First-principles data

BLYP run on La2ScAlO6 (R-3), +1.6% biaxial strain in the (0001) plane, other dimensions held finished: harmonic mean of the directional hole effective masses = 1.037 m_0
TPSS run on Hf3SSe5, 2D sheet finished: harmonic mean of the directional hole effective masses = 0.201 m_0
DFT (PBE) run on BaO9Sr2Ti3 (P-3m1), +1% biaxial strain in the (0001) plane finished: harmonic mean of the directional hole effective masses = 1.200 m_0, ΔE vs. the undeformed cell = 2.524 meV atom⁻¹, mean in-plane stress σ∥ (positive = tensile) = 3.451 GPa
DFT-LDA run on Al2InN4Sc (P3m1) finished: harmonic mean of the directional hole effective masses = 0.839 m_0
DFT-LDA run on ordered Mg0.6Cd0.4O (Immm), +1% biaxial strain in the (001) plane finished: harmonic mean of the directional hole effective masses = 1.505 m_0, ΔE vs. the undeformed cell = 1.758 meV atom⁻¹, mean in-plane stress σ∥ (positive = tensile) = 2.809 GPa
DFT (PBEsol) run on AlBN2 (P3m1), -2% uniaxial strain along [11-20] finished: harmonic mean of the directional hole effective masses = 0.858 m_0, ΔE vs. the undeformed cell = 4.023 meV atom⁻¹, σ (uniaxial, tension positive) = -7.446 GPa
DFT (PBE) run on BaCaSn2O6 (P4/mmm) (remark: doubtful) finished: harmonic mean of the directional hole effective masses = 1.073 m_0
DFT (PBEsol) run on yttrium sesquioxide (Y2O3) (R-3c) (remark: doubtful) finished: harmonic mean of the directional hole effective masses = 1.975 m_0
LAK run on ordered Ge0.1Si0.9 (Cm), +1% uniaxial strain along [010] finished: harmonic mean of the directional hole effective masses = 0.226 m_0
DFT (PBEsol) run on Hf3N8Si3 (C2) (remark: doubtful) finished: harmonic mean of the directional hole effective masses = 1.327 m_0
DFT-LDA run on SbBN2 (P-3m1) finished: harmonic mean of the directional hole effective masses = 0.580 m_0
DFT (PBEsol) run on ZrSi7C8 (P3m1) finished: harmonic mean of the directional hole effective masses = 0.996 m_0
r²SCAN+D3(BJ) run on Al2Ge4O11 (P-1) finished: harmonic mean of the directional hole effective masses = 3.293 m_0
PBE+D3(BJ) run on W4SSe7 (P3m1), -2% uniaxial strain along [11-20] finished: harmonic mean of the directional hole effective masses = 1.047 m_0, ΔE vs. the undeformed cell = 5.250 meV atom⁻¹, σ (uniaxial, tension positive) = -4.339 GPa
DFT (r2SCAN) run on ordered Sn1.5Ge1.5N4 (C2) finished: harmonic mean of the directional hole effective masses = 1.528 m_0
DFT (PBE) run on GaAl3As3Sb (Imm2) (remark: doubtful: the gap is so narrow that the bands may be inverted) finished: harmonic mean of the directional hole effective masses = 0.183 m_0
DFT (PBE) run on AlGaInP3 (Cm), -4.5% uniaxial strain along [010], other dimensions held finished: harmonic mean of the directional hole effective masses = 0.265 m_0, ΔE vs. the undeformed cell = 20.94 meV atom⁻¹, σ (uniaxial, tension positive) = -6.762 GPa
GFN1-xTB (tight binding) run on ZrTi3O8 (C222), -1.2% biaxial strain in the (100) plane (remark: doubtful) finished: harmonic mean of the directional hole effective masses = 3.507 m_0
DFT (PBE) run on Li2NbO6Ta (R3) finished: harmonic mean of the directional hole effective masses = 1.953 m_0
DFT (PBEsol) run on beta-Y2Si2O7 (C2/m) finished: harmonic mean of the directional hole effective masses = 2.489 m_0
r²SCAN+rVV10 run on ordered Cd0.5Zn0.5Se (P-4m2), +3% biaxial strain in the (001) plane, other dimensions held finished: harmonic mean of the directional hole effective masses = 0.241 m_0
r²SCAN+rVV10 run on Al4Se3S (P3m1), +2.4% biaxial strain in the (0001) plane finished: harmonic mean of the directional hole effective masses = 0.518 m_0
AM05 run on CdHgS4Zn2 (Cm), -3% biaxial strain in the (100) plane, other dimensions held finished: harmonic mean of the directional hole effective masses = 0.327 m_0, ΔE vs. the undeformed cell = 18.78 meV atom⁻¹, mean in-plane stress σ∥ (positive = tensile) = -4.734 GPa
DFT (PBEsol) run on IMg2P (P3m1) (remark: doubtful) finished: harmonic mean of the directional hole effective masses = 0.443 m_0
DFT-LDA run on Ca2BiTaO6 (I4/m) finished: harmonic mean of the directional hole effective masses = 0.465 m_0
WC run on rutile germanium(IV) oxide (P4_2/mnm), -1.6% uniaxial strain along [100] finished: harmonic mean of the directional hole effective masses = 2.580 m_0, ΔE vs. the undeformed cell = 0.855 meV atom⁻¹, σ (uniaxial, tension positive) = -1.850 GPa
DFT (PBE) run on ScPb2SbO6 (P4/mmm), +1.2% biaxial strain in the (100) plane finished: harmonic mean of the directional hole effective masses = 0.647 m_0, ΔE vs. the undeformed cell = 3.178 meV atom⁻¹, mean in-plane stress σ∥ (positive = tensile) = 3.030 GPa
DFT (PBEsol) run on AlGaIn2N4 (P3m1), -1.6% biaxial strain in the (0001) plane finished: harmonic mean of the directional hole effective masses = 0.378 m_0, ΔE vs. the undeformed cell = 6.818 meV atom⁻¹, mean in-plane stress σ∥ (positive = tensile) = -5.201 GPa
DFT (PBE) run on HfSiC2 (P3m1) (remark: doubtful) finished: harmonic mean of the directional hole effective masses = 0.850 m_0
DFT (PBE) run on ScLuTa2O8 (P2), -1.5% uniaxial strain along [001] (remark: doubtful) finished: harmonic mean of the directional hole effective masses = 2.148 m_0
DFT (PBE) run on Cd2N4WZn (Pc), +1.5% biaxial strain in the (001) plane, other dimensions held finished: harmonic mean of the directional hole effective masses = 1.314 m_0
TASK run on CdO2Sn (P4mm), at 1.5 GPa finished: harmonic mean of the directional hole effective masses = 0.677 m_0